DFT results

Zr₂GaSeS₃ (C2/m, #12); r2SCAN (remark: doubtful: it includes the strain energy of another functional's geometry); mixing enthalpy with respect to P2/m Zr₂GaSe₄ and P2/m Zr₂GaS₄: 2.234 meV/atom